First-principles data

Ge2 La3 Pd4 Si2 in No. 71 was studied in DFT (r2SCAN), where its real permittivity ε′ at 633 nm equals -0.36 and its imaginary part of the relative permittivity at 633 nm equals 8.7.

Pd5Pt6Sb in Immm was studied in DFT (r2SCAN), where its real permittivity ε′ at 633 nm equals -15 and its imaginary part of the relative permittivity at 633 nm equals 22.

Within DFT (r2SCAN), Al3 Cu1 Pd2 in No. 123 is found to have a real permittivity ε′ at 633 nm of -3.4 and an imaginary part of the relative permittivity at 633 nm of 9.9.

Within DFT (r2SCAN), Ca3Ni2Rh2As4 in P-3m1 is found to have a real permittivity ε′ at 633 nm of 3.4 and an imaginary part of the relative permittivity at 633 nm of 12.

Within DFT (r2SCAN), L11 PtCu in R-3m is found to have a real permittivity ε′ at 633 nm of -11 and an imaginary part of the relative permittivity at 633 nm of 18.

Within DFT (r2SCAN), Ba2 P1 Pt8 in No. 38 is found to have a real permittivity ε′ at 633 nm of -1.5 and an imaginary part of the relative permittivity at 633 nm of 23.

Within DFT (r2SCAN), InZr5S8 in C2/m is found to have a real permittivity ε′ at 633 nm of 2.5 and an imaginary part of the relative permittivity at 633 nm of 3.9.

Within DFT (r2SCAN), Ag1 B1 Pd3 in No. 38 is found to have a real permittivity ε′ at 633 nm of -5.4 and an imaginary part of the relative permittivity at 633 nm of 14.

Within DFT (r2SCAN), Au1 Pt1 Sn4 in No. 123 is found to have a real permittivity ε′ at 633 nm of -17 and an imaginary part of the relative permittivity at 633 nm of 24.

Ga1 Nb1 S2 in No. 187 was studied in DFT (r2SCAN), where its real permittivity ε′ at 633 nm equals 6.7 and its imaginary part of the relative permittivity at 633 nm equals 5.8.

Hf3O in R-3c was studied in DFT (r2SCAN), where its real permittivity ε′ at 633 nm equals 2.4 and its imaginary part of the relative permittivity at 633 nm equals 18.

La6Mg4Pd13 in Im-3m was studied in DFT (r2SCAN), where its real permittivity ε′ at 633 nm equals 2.0 and its imaginary part of the relative permittivity at 633 nm equals 19.